{"formula": "bare In0.5Ga0.5As(110)", "case": "surface In atom (bonded to 3 As, and to Br of the adsorbate; 0.3 Å below the adsorbate-free surface's top heavy atom) beside reacted HBr (split into Br (on In) and H (on As)), coverage 0.69 per nm²", "xc": "PBEsol ΔSCF on r2SCAN+rVV10 geometries", "remark": "its lab check passed, but had no case like this; the alloy is an ordered stand-in; other products may be lower", "In 3d5/2 chemical shift referenced to the substrate's own In 3d5/2 line [eV]": -0.16}